First-principles data

We ran DFT-HSE06 on hexagonal CaZnSSe in No. 186 and found that its theoretical energy gap is 2.59 eV.

When trigonal Al4N2AsP in No. 156 (at 10 GPa) is calculated with DFT-r2SCAN, the DOS within ~0.2 eV of E_F is 0.176 states/eV per atom.

We ran DFT (LDA) on rhombohedral LiIrSn2O6 in No. 146 and found that its theoretical energy gap is 0.00 eV.

We ran DFT-PBEsol on MnPd11 in Immm (remark: not the ground state) and found that its total magnetic moment per atom is 0.42 μB per atom.